First-principles data

We ran r2SCAN on r2SCAN+rVV10 geometries on a surface Hf atom (bonded to 5 O, and to O of the adsorbate; 0.8 Å below the adsorbate-free surface's top heavy atom) beside intact adsorbed N2O on bare (001) surface of monoclinic HfO2 (adsorbed at an areal density of 0.95/nm²) (remark: the surface is metastable, as it has a lower form) and found that its Bader charge on Hf in the ground state is 2.63 e and its net Bader charge of the core-ionized hafnium atom, core-hole charge included is 2.77 e.